{"compound": "ordered Sn₀.₂₅Ge₀.₇₅O₂", "space_group": "Cmmm, orthorhombic", "method": "r²SCAN", "magnetic moment [μB per atom]": 0.00}